* CsPdF5 (P-1), no spin: r2SCAN+rVV10 density ρ 4.75 g/cm³, cohesive energy E_c 3.44 eV per atom
* SrO (P3m1): r2SCAN density ρ 4.50 g/cm³, cohesive energy E_c 5.13 eV per atom; vs observed: SrO (Fm-3m): cohesive energy 240 kcal/mol; SrO (rock salt, Fm-3m): density 5.009 g/cm³ (polycrystal)
* Fe6K2O11 (P1, no. 1): r2SCAN+U density ρ 3.60 g/cm³, E_compound − E_competing phases 157 meV per atom
* Be2BaAs2 (P-3m1, no. 164): r2SCAN density ρ 4.90 g/cm³, cohesive energy E_c 3.74 eV per atom
* Cu2Rh (P-3m1, no. 164): r2SCAN density ρ 10.26 g/cm³, E_compound − E_competing phases 37 meV per atom, cohesive energy E_c 4.37 eV per atom, electronic DOS g(E_F) 0.71 per eV per atom
* Ir3Os3Th2Si4 (P6/mmm, no. 191), no spin: r2SCAN density ρ 14.35 g/cm³, cohesive energy E_c 7.15 eV per atom, electronic DOS g(E_F) 0.433 per eV per atom
* MnCs2F5 (Cmc21, no. 36): r2SCAN+U+rVV10 density ρ 4.11 g/cm³, E_compound − E_competing phases 27 meV per atom
* GeTe (Cmc21): r2SCAN+rVV10 density ρ 5.85 g/cm³, cohesive energy E_c 3.30 eV per atom; vs observed: GeTe (R3m): density 6.14 g/cm³, cohesive energy 589 kJ/mol (heats of formation)